First-principles data

## MgAg3 (C2/m, No. 12)
HSE06 hybrid DFT results
electronic density of states near the Fermi level (within about 0.4 eV): 0.221 states/eV per atom

## MnFe3 (P63/mmc, No. 194)
PBEsol+DMFT results
largest screened d-shell local moment in the paramagnetic phase: 3.260 Bohr magnetons
maximum instantaneous local moment of a d shell: 3.510 Bohr magnetons